HSE06 on r2SCAN geometries run on amorphous In-Ga-O with In:Ga = 1:2, In atom (neighbours O at 2.15, 2.15, 2.16, 2.20, 2.21 and 2.63 Å; nearest metal Ga at 3.13 Å; 4.08 Å from the defect) at an O vacancy holding one H (charge 0; as H on metal; the missing O was bonded to 2 In and 1 Ga; nearest metals Ga at 1.6 Å, In at 2.2 Å, In at 2.7 Å, Ga at 3.1 Å and Ga at 3.4 Å) (remark: a learned potential made the glass; this form is never the stable one in HSE06) finished: s-projected atomic spin population (PAW sphere) = 0.004 electrons, on-site p spin magnetisation within the PAW radius = 0.000 electrons, d component of the site-projected spin magnetisation (PAW sphere) = 0.001 electrons
DLPNO-CCSD(T)/CBS//B3LYP-D4 plus ωB97M-V/SMD solvation with no outer waters run on [Hf(OH)₆]²⁻(aq) + H₂O₂(aq) ⇌ [Hf(O₂)(OH)₄(H₂O)]²⁻(aq) + H₂O, ligand, in any protonation state: peroxide (remark: not checked against measurements, and ωB97M-V/SMD's mean absolute error on binding constants is 8.1 log units) finished: logarithm of the equilibrium constant (log_10 K) at 25 °C = 5.1
optB88-vdW//rev-vdW-DF2 run on SiHCl₃ adsorbed on the Si-terminated TiSi(210) surface (b < c < a) (remark: the same calculation in rev-vdW-DF2 missed its lab check on binding energies; some starts fell apart, so it may be short-lived) finished: adsorption free energy in the harmonic approximation at 200 °C and 10 Pa = -0.15 eV, adsorption free energy in the harmonic approximation at 300 °C and 10 Pa = 0.11 eV, adsorption free energy in the harmonic approximation at 400 °C and 10 Pa = 0.36 eV
ωB97M-V//ωB97X-D3(BJ) run on gas-phase dissociation WF6(NMe3)⁺ (in loosely held pieces) → WF5(NMe3) + F⁺ (remark: not checked against measurements) finished: 0 K dissociation energy = 13.11 eV
rev-vdW-DF2 run on atomic H adsorbate on the RuAl(100) surface with Al termination finished: Bader net charge Q_ads = -0.77 e, adsorbate-induced work function change, one adsorbate per 1.07 nm² = 0.43 eV, highest adsorbate normal-mode frequency (harmonic approximation) = 1695 1/cm
scalar-relativistic MP2 run on neutral Ti atom interacting with a neutral Sb atom in vacuum, lowest electronic state found, relative to the separate atoms (remark: not checked against measurements) finished: E_int at R = 0.25 Å = 11428.1 eV, E_int at R = 0.3 Å = 7378.6 eV, E_int at R = 0.35 Å = 4973.2 eV, E_int at R = 0.4 Å = 3488.9 eV, E_int at R = 0.5 Å = 1888.0 eV, E_int at R = 0.6 Å = 1052.1 eV
HSE06 on r2SCAN geometries run on amorphous InGaZnO4, O atom (bonded to 2 Ga and 1 Zn; 3.91 Å from the defect) at an O vacancy (charge +2; the missing O was bonded to 1 Ga and 3 Zn; nearest metals Zn at 2.1 Å, Zn at 2.6 Å, Zn at 2.7 Å, Ga at 2.9 Å and In at 3.5 Å) (remark: such values missed their lab check; a learned potential made the glass) finished: C_Q (e²qQ/h) of ¹⁷O = 3.82 MHz
DFT-PBEsol run on B4 zinc oxide, Kᵢ migration, path: the lowest for long-range travel within one plane, charge +1 (remark: a rival form or path lies close; not checked against measurements) finished: lowest eigenvalue of the saddle-point elastic dipole tensor relative to the orientation-averaged ground state (positive for lattice expansion) = 1.7 eV, middle principal value of the elastic dipole difference between the transition state and the orientational average of the ground state, positive for expansion = 6.1 eV, max. principal value of the migration dipole tensor, transition state minus orientational average of the ground state (> 0 for expansion) = 6.6 eV
DFT-r2SCAN run on diamond-cubic Ge in Fd-3m, Cu on Ge's site, net spin 1 μB at charge 0 and 2 μB at charge -1 (remark: the spin is unsure; depends on the cell's size; the carrier changes its orbital on the way; such barriers missed their lab check, and real ones can be far lower) finished: non-radiative electron-capture barrier by Marcus theory, starting from charge state 0 = 2.10 eV, hole capture barrier from Marcus theory (initial charge state -1) = 0.16 eV
transition-state theory on r2SCAN+rVV10 run on H/Ru(0001) (θ = 1 ML, fcc hollows), reaction HfCp(NMe2)3 → C11H22HfN3* + H* (by C-H scission; HfCp(NMe2)3 = (cyclopentadienyl)tris(dimethylamido)hafnium), 1.01 nm² cell, gas at 10 Pa (remark: this method missed its lab check on sticking probabilities; a lower, reacted state exists; another reaction may be faster; assumes that the H is carried off) finished: log10 of the net rate per site in s⁻¹ at 150 °C, for this reaction in the absence of competing ones = -4.0, log10 of the net rate per site in s⁻¹ at 250 °C, for this reaction in the absence of competing ones = -3.6, log10 of the net rate per site in s⁻¹ at 350 °C, for this reaction in the absence of competing ones = -3.4, log10 of the net rate per site in s⁻¹ at 450 °C, for this reaction in the absence of competing ones = -3.1
DFT-r2SCAN run on an O vacancy with added H near the interface of amorphous HfO2 on amorphous InGaZnO4, 2.4 Å into the amorphous InGaZnO4 from interface 1 (remark: one site in one model; shallow levels aren't counted; the passivant doesn't stay bonded at the defect; includes a wider rearrangement of the stack; its depth differs with its charge) finished: equilibrium charge state over the entire bandgap of amorphous InGaZnO₄ = 3 e
PBEsol on HSE06 geometries run on model 3 of the SiO₂/Si(001) interface, Si dangling bond (backed by three Si, a centre of the Pb family) with added OH (charge 0; 0.3 Å into the Si from the interface; nearest its centre are O at 0.5 Å, H at 1.0 Å and Si at 1.3 Å) in a stack (remark: atoms' shifts narrowly missed their lab check; one small model of the interface; includes a wider rearrangement of the stack; atoms move off their sites) finished: defect-induced initial-state Si 2p core-level shift for one atom 3.9 Å from the defect center = -0.62 eV, defect-induced ΔE_B(O 1s) (initial state, averaged over 2 atoms 4.0 Å from the defect center) = -0.04 eV, defect-induced initial-state O 1s core-level shift for one atom 4.2 Å from the defect center = -0.09 eV, defect-induced initial-state Si 2p core-level shift for one atom 4.3 Å from the defect center = 0.08 eV, defect-induced initial-state Si 2p core-level shift for one atom 4.5 Å from the defect center = -0.04 eV, defect-induced initial-state Si 2p core-level shift for one atom 5.0 Å from the defect center = 0.03 eV
r2SCAN + T-matrix and Boltzmann transport run on β-silicon nitride in P6₃/m, Au(Si), charge -3, Au relaxed off the site, no free-carrier scattering, 1e20 defects/cm³ (remark: this method missed its lab check on dopants that give free carriers; the defect's scattering is probably a little low; this method makes the pure crystal's conductivity far too high) finished: average phonon-defect scattering rate at 2 THz due to force-constant changes only = 3.3 ns⁻¹, average phonon-defect scattering rate at 3 THz due to force-constant changes only = 70 ns⁻¹, average phonon-defect scattering rate at 4 THz due to force-constant changes only = 210 ns⁻¹, average phonon-defect scattering rate at 6 THz due to force-constant changes only = 260 ns⁻¹, average phonon-defect scattering rate at 8 THz due to force-constant changes only = 250 ns⁻¹, average phonon-defect scattering rate at 12 THz due to force-constant changes only = 220 ns⁻¹
HSE06 ΔSCF on r2SCAN+rVV10 geometries run on hydroxylated monoclinic ZrO2(-111), with 4.5 bridging OH per nm², P atom (in C4H10O3P; bonded to 3 O and C) of reacted BuPO3H2 (split into C4H10O3P (on Zr) and H (on O)), coverage 0.75 per nm² (remark: its lab check passed, but had no case like this; other products may be lower) finished: binding energy E_b of the phosphorus 2p3/2 level with respect to the vacuum level of the surface without adsorbates (calibrated to one measured line) = 137.92 eV
HSE06 ΔSCF on r2SCAN geometries run on amorphous multicomponent oxide with In, Ga and Zn cations in a mole ratio of 3:1:1, Ga atom (neighbours O at 1.81, 1.82, 1.87 and 1.87 Å; nearest metal In at 3.00 Å), defect-free, quenched sample 3 (remark: not checked against measurements; a learned potential made the glass) finished: ΔE_B(Ga 2p) with respect to the pristine-film Ga average = -0.07 eV
DD-RSH-CAM run on wurtzite InN in P63mc, interstitial Al (remark: a further charge may be stable; a lower state may be missing; this method missed its lab check) finished: highest stable charge state = 3 e, lowest stable defect charge state = 0.00 e
G0W0@r2SCAN + r2SCAN relaxation energies run on ordered Ga₀.₁₂₅Al₀.₈₇₅N in Cm, As(Al), an ordered alloy, on the 2a site with 4 N neighbours at a mean 1.90 Å (remark: the host's gap may be too narrow; not converged with the cell's size; not checked against measurements) finished: (2+/0) defect level above the top of the valence band = 3.38 eV
DFT-HSE06 run on zinc-blende aluminum arsenide, Vac(Al), in its lowest form at each charge (remark: the spin is unsure; not checked against measurements) finished: thermodynamic transition level ε(0/-1) relative to the valence band maximum at a hydrostatic volumetric strain of -1.5% = 0.728 eV, thermodynamic transition level ε(0/-1) relative to the valence band maximum at a hydrostatic volumetric strain of +1.5% = 0.760 eV, (0/-1) transition level above the valence band maximum under +2% biaxial (001) in-plane strain, for the lowest-energy orientation = 0.591 eV, ε(0/-1) − E_VBM for the lowest-energy orientation under [110] uniaxial stress at -1% strain = 0.670 eV, ε(0/-1) − E_VBM for the lowest-energy orientation under [110] uniaxial stress at +1% strain = 0.684 eV
r2SCAN + T-matrix and Boltzmann transport run on ZB gallium arsenide, Siᵢ, charge +2, no free-carrier scattering, 1e20 defects/cm³ (remark: this method missed its lab check on dopants that give free carriers; the defect's scattering is probably a little low) finished: mean defect scattering rate of 0.5 THz phonons = 0.010 ns⁻¹, mean defect scattering rate of 1 THz phonons = 0.22 ns⁻¹, mean defect scattering rate of 1.5 THz phonons = 2.7 ns⁻¹, mean defect scattering rate of 2 THz phonons = 33 ns⁻¹, mean defect scattering rate of 3 THz phonons = 67 ns⁻¹, mean defect scattering rate of 4 THz phonons = 230 ns⁻¹
optB86b-vdW on r2SCAN geometries run on diniobium nitride in P-31m, Ru diffusion by exchange with a vacancy, on Nb's site, paired with a vacancy of Nb (remark: not checked against measurements; a structure wasn't relaxed in its final electronic state) finished: binding energy of the solute–vacancy pair (positive values mean binding) = 0.51 eV
r2SCAN+rVV10 run on amorphous MoO₃, OH coverage 4.1 nm⁻² (native MoOx model), full inhibitor layer of pyridine (bound by pyridine → C5H4N* + H*), 1.46 nm² cell, 2.0 molecules per nm² (remark: its electronic state is in doubt; not fully relaxed; one more molecule would fit; one patch of a glass that a learned potential made; sensitive to the site; some protons have moved; this layer may not form) finished: mean C-O bond length to the surface = 1.28 Å, mean q_B of the largest adsorbed fragment of each molecule = 1.38 e, change in the cell's dipole moment from the uninhibited surface (positive if its positive end points outward) = 2.11 e Å
DFT-r2SCAN run on Ga-site-doped GaN (P63mc, [Be]/([Be]+[Ga]) = 6.25%, N_Be = 2.7×10²¹ cm⁻³), periodic array of neutral dopants, at the undoped r2SCAN lattice, no spin-orbit coupling (remark: the same calculation in HSE06 missed its lab check) finished: calculated band gap change of the undoped host at the same hole concentration in a jellium background = 0.066 eV, increase in the absorption threshold energy on adding the same number of holes to the undoped host in jellium = 0.554 eV, optical mass of the pristine host at the same hole density with compensating jellium = 1.45 m₀, unscreened plasma energy of the undoped host at the same hole concentration with a jellium background = 1.61 eV
r2SCAN-D4//ωB97X-D3(BJ) run on the gas-phase ion-pair formation e⁻ + FeOF → FeF⁺ + O⁻ + e⁻ (remark: not checked against measurements; a ground state's spin is unsure) finished: thermochemical threshold E_th(0 K) = 11.72 eV
harmonic transition-state theory on optB88-vdW//rev-vdW-DF2 run on reaction MoH2Cp2* → MoH2(Cp)* + (Cp)* on Mo(110) precovered with 11.4 H per nm², 1.75 nm² cell (remark: the same calculation in rev-vdW-DF2 missed its lab check on clean surfaces' barriers; an adsorbed state may be short-lived; may be too fast, as any rise to the separated fragments isn't counted) finished: log10 of the forward rate constant in s⁻¹ at 200 °C = 12.1, log10 of the forward rate constant in s⁻¹ at 300 °C = 12.2, log10 of the forward rate constant in s⁻¹ at 400 °C = 12.2
rev-vdW-DF2 run on SiBr₂Cl₂/C49-TiSi₂(021) (Si-terminated, a < c < b) finished: Cl–Si bond length in the adsorbate = 2.04 Å, Si–Br bond length in the adsorbate = 2.21 Å
r2SCAN+rVV10//rev-vdW-DF2 run on Al(CH₂CHCH₂)I adsorbed on the Al/Rh termination of RhAl(110) (remark: the same calculation in rev-vdW-DF2 missed its lab check) finished: reaction energy to form it from solid aluminum and gaseous CH₄, HI and H₂ = -0.11 eV
HSE06 ΔSCF on HSE06+D3(BJ) geometries run on amorphous HfO2 on monolayer MoS2, mean line of the regular S atoms inside the monolayer MoS2 in a stack (remark: one small model of the interface) finished: core-level S 2p3/2 binding energy (from the valence band maximum of monolayer MoS2, calibrated to one measured line) = 160.77 eV
r2SCAN on HSE06 geometries run on diamond cubic silicon in Fd-3m, Feᵢ–In(Si) center, charge +1, spin 2, about Cs symmetry, nucleus: Fe with 9 Si at 2.41 to 2.85 Å and 1 In at 2.77 Å, part of the defect and with the most spin (remark: transition-metal guests' couplings missed their lab check; the orbital term is left out, and may be large) finished: isotropic hyperfine constant a of iron-57 = -6.93 MHz, anisotropic ⁵⁷Fe hyperfine coupling constant b (A∥ = a + 2b) = 0.63 MHz
transition-state theory on optB88-vdW//r2SCAN+rVV10 run on bare (110) face of tungsten, reaction [C4H10O3P]* + Mo(PhEt)2 → [C4H10O3P]Mo(PhEt)* + PhEt (Mo(PhEt)2 = bis(ethylbenzene)molybdenum) at a full inhibitor layer of butylphosphonic acid (bound by BuPO3H2 → PC4H10O3* + ½ H2; 5.4 per nm²), less one molecule per cell,, 1.48 nm² cell, gas at 10 Pa (remark: not checked against measurements; from a constrained structure, not a true saddle; the reference layer relaxed to a lower form; with estimated vibrations) finished: lg(k/s⁻¹) for the reaction starting from the adsorbed state, 250 °C = -18.2
ωB97M-V//PBE0-D3(BJ) run on gas-phase reaction PH2(NHMe) → PH2 + NHMe (remark: not checked against measurements) finished: bond dissociation enthalpy at 298 K = 305.9 kJ mol⁻¹, Δ_rG (298 K, 1 bar) = 257 kJ mol⁻¹, Δ_rG (500 K, 1 bar) = 223 kJ mol⁻¹, Δ_rG (700 K, 1 bar) = 190 kJ mol⁻¹
r2SCAN+rVV10 run on hexafluorobutadiene adsorbed on hydroxylated monoclinic HfO2(-111), with 2.3 terminal OH, 2.3 bridging OH and 2.3 H2O per nm², coverage 0.76 per nm², reacted: split into F (on Hf) and C4F5 (on O), 1 C-F bond opened (remark: not checked against measurements; other products may be lower) finished: adsorption energy with surface reaction, referenced to the gas-phase molecule (exothermic negative) = -2.47 eV
DFT (LDA) run on α-PbO₂-structured TiO₂ with 2 Sn replacing Ti for every 8 formula units, one quasi-random cell, stress-free (remark: the same calculation in r2SCAN+rVV10 missed its lab check; these methods wrongly put other TiO2 phases below rutile; the α-PbO2-type cell's phonons weren't tested) finished: ΔE vs. rutile = -42.0 meV per formula unit